Simulation summary

When MnGe3Se3Te (P4/mmm) is calculated with MACE-MPA-0 (machine-learned potential) (remark: not the ground state), the Hill-averaged shear modulus GH is 33.15 GPa, the E_VRH is 84.27 GPa, the elastic stiffness constant C11 is 140.1 GPa, the elastic stiffness constant C12 is 19.03 GPa, the elastic stiffness constant C13 is 22.21 GPa and the elastic stiffness constant C33 is 145.2 GPa.
When the copper gallium oxide CuGaO₂ (No. 160) is calculated with MACE-MPA-0 (machine-learned potential), the Hill-averaged shear modulus GH is 25.00 GPa, the E_VRH is 69.03 GPa, the elastic stiffness constant C11 is 188.3 GPa, the elastic stiffness constant C12 is 128.9 GPa, the elastic stiffness constant C13 is 63.63 GPa and the elastic stiffness constant C33 is 89.71 GPa.
When the gallium niobium carbide GaNbC₂ (No. 186) is calculated with PET-OMat-S (machine-learned potential), the Hill-averaged shear modulus GH is 51.09 GPa, the E_VRH is 137.2 GPa, the elastic stiffness constant C11 is 238.8 GPa, the elastic stiffness constant C12 is 126.9 GPa, the elastic stiffness constant C13 is 86.59 GPa and the elastic stiffness constant C33 is 237.0 GPa.
When the tin strontium titanium oxide SnSrTi₂O₆ (No. 225) is calculated with SevenNet-0 (machine-learned potential), the Hill-averaged shear modulus GH is 88.82 GPa, the E_VRH is 226.4 GPa, the elastic stiffness constant C11 is 286.6 GPa, the elastic stiffness constant C12 is 108.1 GPa, the elastic stiffness constant C44 is 88.54 GPa and the Poisson's ratio (Voigt–Reuss–Hill average) is 0.275.
When intermetallic MnFeGa (No. 194) is calculated with MACE-MPA-0 (machine-learned potential), the Hill-averaged shear modulus GH is 64.23 GPa, the E_VRH is 164.6 GPa, the elastic stiffness constant C11 is 267.7 GPa, the elastic stiffness constant C12 is 111.1 GPa, the elastic stiffness constant C13 is 40.96 GPa and the elastic stiffness constant C33 is 225.1 GPa.
We ran DFT (LDA) on ordered Ta₀.₅Nb₀.₅P (No. 44) and found that its Hill-averaged shear modulus GH is 121.2 GPa and its E_VRH is 306.8 GPa.
We ran SevenNet-0 (machine-learned potential) on Al₂In₄AsSb₅ (No. 156) and found that its Hill-averaged shear modulus GH is 12.91 GPa, its E_VRH is 35.09 GPa, its elastic stiffness constant C11 is 55.98 GPa, its elastic stiffness constant C12 is 33.18 GPa, its elastic stiffness constant C13 is 31.94 GPa and its elastic stiffness constant C33 is 69.17 GPa.
We ran SevenNet-0 (machine-learned potential) on the titanium vanadium oxide Ti₃VO₈ (No. 12) and found that its Hill-averaged shear modulus GH is 40.84 GPa and its E_VRH is 114.7 GPa.
We ran DFT (LDA) on SnCdGe₂O₄ (No. 107) and found that its Hill-averaged shear modulus GH is 24.87 GPa, its E_VRH is 67.25 GPa, its elastic stiffness constant C11 is 108.4 GPa, its elastic stiffness constant C12 is 105.9 GPa and its elastic stiffness constant C13 is 37.86 GPa.
We ran MACE-MPA-0 (machine-learned potential) on ordered Hg₀.₅Cd₀.₅S₀.₅Se₀.₅ (No. 156) and found that its Hill-averaged shear modulus GH is 13.74 GPa, its E_VRH is 37.29 GPa, its elastic stiffness constant C11 is 60.85 GPa, its elastic stiffness constant C12 is 35.41 GPa, its elastic stiffness constant C13 is 29.98 GPa and its elastic stiffness constant C33 is 79.31 GPa.
We ran MACE-MPA-0 (machine-learned potential) on the titanium niobium oxide TiNbO₄ (No. 113) and found that its Hill-averaged shear modulus GH is 73.82 GPa, its E_VRH is 196.6 GPa, its elastic stiffness constant C11 is 250.3 GPa, its elastic stiffness constant C12 is 170.3 GPa, its elastic stiffness constant C13 is 153.7 GPa and its elastic stiffness constant C33 is 300.1 GPa.
When the lanthanum yttrium lutetium oxide La₂YLuO₆ (No. 6) is calculated with MACE-MPA-0 (machine-learned potential), the Hill-averaged shear modulus GH is 32.03 GPa, the E_VRH is 85.46 GPa, the Poisson's ratio (Voigt–Reuss–Hill average) is 0.334, the polycrystalline longitudinal elastic wave velocity vl is 4.296 km s⁻¹, the polycrystalline transverse sound velocity is 2.145 km s⁻¹ and the θD from the mean sound velocity is 289.2 K.